MACE-MPA-0 (machine-learned potential) predicts that ZrGeO$_{4}$ (zirconium germanate) (No. 65) has a shear modulus (Hill average) of 96.34 GPa, a Young's modulus (Hill average) of 248.4 GPa, a Poisson's ratio (Hill average) of 0.289, a longitudinal speed of sound in a polycrystal of 7.707 km/s, a transverse speed of sound in a polycrystal of 4.198 km/s and an elastic Debye temperature of 617.0 K.

rigid-ion Morse (force field) gives MgZnO2 (Pm) (+1% biaxial strain in the (001) plane) an energy relative to the unstrained cell of 2.065 meV/atom and a mean in-plane stress, positive in tension of 3.522 GPa.

PBE+U predicts that lithium cobalt molybdenum oxide (LiCoMo$_{2}$O$_{8}$) (No. 15) has a net magnetic moment of 0.00 μB/atom.

PBE predicts that ScAlO$_{3}$ (scandium aluminate) (No. 161) has an elastic Debye temperature of 764.5 K.